First-principles data

[DFT-LDA] perovskite SrTiO3 with 2 Al substituting for Ti and 1 O vacancy per 8 formula units, lowest arrangement found, stress-free, space group Amm2, pseudocubic axes a ≤ b ≤ c, single domain at 0 K and fixed strain (remark: the same calculation in r2SCAN+rVV10 missed its lab check; functionals disagree over twofold along one direction; the cell is polar, so this may be a frozen ferroelectric's response; omits the quantum motion that keeps real SrTiO3 non-polar): smallest eigenvalue of the static dielectric tensor = 68.2, middle eigenvalue of ε_static = 79.6, largest eigenvalue of the static dielectric tensor = 239
[PBE0-D3(BJ)//ωB97X-D3(BJ)] gaseous RuBr4⁺, doublet, cation of: ruthenium tetrabromide: ΔE_elec (quartet − doublet) = 0.22 eV
[DFT-LDA] anatase TiO2 supercell of 8 formula units with 1 Ti replaced by Bi and 1 H added interstitially, relaxed to zero stress, lowest-energy configuration sampled (remark: the same calculation in r2SCAN+rVV10 missed its lab check; these methods wrongly put other TiO2 phases below rutile): relative energy (rutile = 0) = -35.1 meV per formula unit
[rev-vdW-DF2] CHCHCHC adsorbed on Ru/Si-terminated CsCl-type RuSi(110): net Bader charge of the adsorbate = -1.88 e, change in work function due to adsorption of one adsorbate per 0.97 nm² = -0.52 eV, top harmonic vibrational frequency of the adsorbed species = 3029 cm^-1